{"compound": "HfTaAl4", "space_group": "P63mc", "method": "r²SCAN", "net spin moment [μB per atom]": 0.0}
{"compound": "copper(II) molybdate-III", "space_group": "P-1, triclinic", "method": "r²SCAN", "net spin moment [μB per atom]": 0.0}
{"compound": "monoclinic PRhSb", "space_group": "P21/c, monoclinic", "method": "r²SCAN", "net spin moment [μB per atom]": 0.0}
{"compound": "CdZn25OS25", "space_group": "R3", "method": "GGA-PBEsol", "net spin moment [μB per atom]": 0.0}
{"compound": "orthorhombic Be4HZr3", "space_group": "Imm2, orthorhombic", "method": "r²SCAN", "net spin moment [μB per atom]": 0.1}
{"compound": "hexagonal NaPt", "space_group": "P-6m2, hexagonal", "method": "GGA-PBE", "net spin moment [μB per atom]": 0.0}
{"compound": "orthorhombic La2O2Sb", "space_group": "Cmce, orthorhombic", "method": "r²SCAN", "net spin moment [μB per atom]": 0.0}
{"compound": "tetragonal cadmium thiogallate", "space_group": "I-4, tetragonal", "method": "HSE06+D3", "net spin moment [μB per atom]": 0.0}
{"compound": "Rb2Pb(SeO3)2", "space_group": "R-3m", "method": "r²SCAN", "net spin moment [μB per atom]": 0.0}
{"compound": "Ba2(PO4)I", "space_group": "P21/c", "method": "BEEF-vdW", "net spin moment [μB per atom]": 0.0}
{"compound": "hexagonal CuPS2Ta2", "space_group": "P63mc, hexagonal", "method": "LDA", "net spin moment [μB per atom]": 0.0}
{"compound": "trigonal Ag3HgZn", "space_group": "P3m1, trigonal", "method": "r²SCAN", "net spin moment [μB per atom]": 0.0}
{"compound": "alpha-gallium(III) oxide", "method": "r²SCAN", "net spin moment [μB per atom]": 0.0}
{"compound": "tetragonal MgRhTi2", "space_group": "P4/nmm, tetragonal", "method": "r²SCAN", "net spin moment [μB per atom]": 0.0}
{"compound": "cubic CaS27Zn26", "space_group": "F-43m, cubic", "method": "r²SCAN", "net spin moment [μB per atom]": 0.0}
{"compound": "monoclinic sodium tetrafluoroaluminate", "space_group": "C2, monoclinic", "method": "r²SCAN", "net spin moment [μB per atom]": 0.0}